When TaVP₂ (Imm2) is calculated with PET-OMat-S (machine-learned potential), the ΔHf is -0.8 eV/atom.

Measurements on MoSi2 (I4/mmm) find a formation enthalpy of -134 kJ/mol (298 K). We ran WC on α-molybdenum disilicide (I4/mmm) (remark: doubtful: it includes the strain energy of another functional's geometry) and found that its ΔHf is -0.6 eV/atom.